r2SCAN+rVV10 run on 180° polarization domain wall on (21-30) in wurtzite-structure SiC, kinked IDB*, kink spacing 2½ cells, migrating by kink motion, -2% biaxial strain perpendicular to the polar axis (remark: this method missed its lab check) finished: expansion across the wall = 3 pm
r2SCAN+rVV10 run on 180° polarization domain wall on (11-20) in wurtzite-structure AlN, {11-20} inversion domain boundary, biaxially strained by +4% in the plane normal to [0001] (remark: this method missed its lab check) finished: expansion across the wall = 4 pm
r2SCAN+rVV10 run on the 180° domain wall on (10-10) in wurtzite CuBr, the zigzag inversion boundary IDB*, at +3% biaxial strain across the polar axis (remark: this method missed its lab check) finished: expansion across the wall = -5 pm